| crystal | space group | functional | bulk modulus [GPa] |
|---|---|---|---|
| MgIn₄Te₄ | R3̄m, No. 166 | r2SCAN+rVV10 | 25 |
| SrAu2SnSe4 | C2221 | DFT (r2SCAN) | 30 |